Calculated properties

ZnSn3(P2O7)2 (space group P21/c) by r²SCAN shifted to the HSE06 gap -> onset of direct absorption at 1 per μm 3.05 eV, computed onset above band gap 0.12 eV, onset of direct absorption at 10 per μm 3.05 eV, direct absorption at 589 nm 0.00 per μm, efficiency of an ideal solar cell 0.5 μm thick by direct absorption 3.0 %